Formula; System; Method; Remark; Result
amorphous Ga-Zn oxide (Ga:Zn = 2:1); "O atom (bonded to 1 Ga and 2 Zn; 3.09 Å from the defect) at an O vacancy (charge 0; the missing O was bonded to 2 Ga and 2 Zn; nearest metals Zn at 1.6 Å, Zn at 1.6 Å, Ga at 1.9 Å, Ga at 2.5 Å and Ga at 3.5 Å)"; HSE06 on r2SCAN geometries; "such values missed their lab check; a learned potential made the glass"; ¹⁷O quadrupole coupling constant (C_Q) 5.52 MHz
amorphous Ga-Zn-O with Ga:Zn = 1:2; O atom (bonded to 4 Zn at 1.93 to 2.26 Å), defect-free quenched configuration #4; r2SCAN with semicore states; "such values missed their lab check; a learned potential made the glass"; ¹⁷O quadrupole coupling constant (C_Q) 3.83 MHz
amorphous In-Zn-O with In:Zn = 1:5; "O atom (bonded to 3 Zn; 3.44 Å from the defect) at interstitial H (charge +1; as a hydroxyl; nearest metals Zn at 2.4 Å, Zn at 2.5 Å, Zn at 2.5 Å, Zn at 2.6 Å and In at 2.7 Å)"; HSE06 on r2SCAN geometries; "such values missed their lab check; a learned potential made the glass"; ¹⁷O quadrupole coupling constant (C_Q) 4.66 MHz
amorphous In-Ga-Zn oxide (In:Ga:Zn = 2:1:3); "O atom (bonded to 2 Ga and 1 Zn; 3.36 Å from the defect) at interstitial H (charge -1; as a hydroxyl; nearest metals Zn at 2.3 Å, Zn at 2.3 Å, Zn at 2.5 Å, Zn at 2.6 Å and Zn at 2.8 Å)"; LAK on r2SCAN geometries; "such values missed their lab check; a learned potential made the glass; metals trap two of the electrons, and in HSE06 such forms are almost never as stable as charge +1; includes a lasting rearrangement of the glass"; ¹⁷O quadrupole coupling constant (C_Q) 4.58 MHz
amorphous In-Zn-O with In:Zn = 2:1; "O atom (neighbours In at 2.12 Å (which has 6 O), In at 2.12 Å (3 O), In at 2.13 Å (5 O), In at 2.42 Å (6 O); 2.65 Å from the defect) at an O vacancy holding two H (charge 0; as two H on metals; the missing O was bonded to 4 In; nearest metals In at 1.7 Å, In at 2.4 Å, In at 2.4 Å, In at 2.8 Å and Zn at 3.7 Å)"; LAK on r2SCAN geometries; "such values missed their lab check; a learned potential made the glass; includes a lasting rearrangement of the glass"; "¹⁷O quadrupole coupling constant (C_Q) 2.72 MHz; electric field gradient asymmetry parameter 0.58"
amorphous Ga-Zn-O with Ga:Zn = 5:1; "O atom (bonded to 2 Ga and 2 Zn; 3.90 Å from the defect) at an O vacancy (charge 0; the missing O was bonded to 3 Ga; nearest metals Ga at 1.3 Å, Ga at 1.4 Å, Ga at 3.0 Å, Ga at 3.2 Å and Ga at 3.5 Å)"; r2SCAN; "such values missed their lab check; a learned potential made the glass; includes a lasting rearrangement of the glass"; "¹⁷O quadrupole coupling constant (C_Q) 4.47 MHz; electric field gradient asymmetry parameter 0.69"
amorphous In-Ga-O with In:Ga = 1:2; "O atom (bonded to 2 In and 1 Ga; 3.89 Å from the defect) at interstitial H (charge -1; as H on metal; nearest metals Ga at 1.8 Å, In at 2.0 Å, In at 2.7 Å, Ga at 3.2 Å and In at 3.4 Å)"; LAK on r2SCAN geometries; "such values missed their lab check; a learned potential made the glass; usually not the lowest form at this charge"; ¹⁷O quadrupole coupling constant (C_Q) 5.58 MHz
amorphous In-Zn oxide (In:Zn = 1:2); "O atom (bonded to 3 In and 1 Zn; 3.31 Å from the defect) at interstitial H (charge -1; as H on metal; nearest metals In at 1.9 Å, In at 2.0 Å, Zn at 2.8 Å, In at 2.9 Å and Zn at 3.1 Å)"; HSE06 on r2SCAN geometries; "such values missed their lab check; a learned potential made the glass; usually not the lowest form at this charge"; ¹⁷O quadrupole coupling constant (C_Q) 2.28 MHz
amorphous In-Ga-Zn oxide (In:Ga:Zn = 1:2:1); O atom (bonded to 1 In, 1 Ga and 1 Zn at 1.89 to 2.05 Å), defect-free, quenched sample 7; LAK on r2SCAN geometries; "such values missed their lab check; a learned potential made the glass"; ¹⁷O quadrupole coupling constant (C_Q) 4.78 MHz
amorphous Ga2O3; O atom (bonded to 3 Ga at 1.82 to 2.19 Å), defect-free, quenched sample 6; LAK on r2SCAN geometries; "such values missed their lab check; a learned potential made the glass; the sign means little, as η is near 1"; ¹⁷O quadrupole coupling constant (C_Q) 4.40 MHz
amorphous Ga-Zn oxide (Ga:Zn = 1:1); "O atom (bonded to 1 Ga and 2 Zn; 3.93 Å from the defect) at an O vacancy (charge +2; the missing O was bonded to 4 Zn; nearest metals Zn at 2.3 Å, Zn at 2.5 Å, Zn at 2.7 Å, Zn at 2.7 Å and Ga at 3.3 Å)"; LAK on r2SCAN geometries; "such values missed their lab check; a learned potential made the glass"; ¹⁷O quadrupole coupling constant (C_Q) 4.67 MHz
amorphous oxide with a metal composition of In:Ga:Zn = 3:2:1; "O atom (bonded to 2 In, 1 Ga and 1 Zn; 3.86 Å from the defect) at interstitial H (charge +1; as a hydroxyl; nearest metals Ga at 2.4 Å, Ga at 2.6 Å, Ga at 2.6 Å, In at 2.6 Å and In at 2.9 Å)"; HSE06 on r2SCAN geometries; "such values missed their lab check; a learned potential made the glass; the sign means little, as η is near 1"; ¹⁷O quadrupole coupling constant (C_Q) 2.61 MHz